Simulation summary

[DFT-r2SCAN] BrCl3Na4 in Pm-3m (remark: doubtful: the differences between the cells may be largely numerical noise or rounding): energy of mixing from NaCl and NaBr in the Fm-3m structure = 8.317 meV/atom